{"formula": "RbKO8I2", "sg": "#166", "xc": "MACE-MPA-0 (machine-learned potential)", "stiffness matrix element C11 [GPa]": 5.30, "stiffness matrix element C12 [GPa]": 0.71, "stiffness matrix element C13 [GPa]": 3.26, "stiffness matrix element C33 [GPa]": 29.80, "stiffness matrix element C44 [GPa]": -2.69}
{"formula": "TiAl2SrO6", "sg": "#123", "xc": "SevenNet-l3i5 (machine-learned potential)", "stiffness matrix element C11 [GPa]": 314.2, "stiffness matrix element C12 [GPa]": 182.2, "stiffness matrix element C13 [GPa]": 120.3, "stiffness matrix element C33 [GPa]": 366.3, "stiffness matrix element C44 [GPa]": -267.3}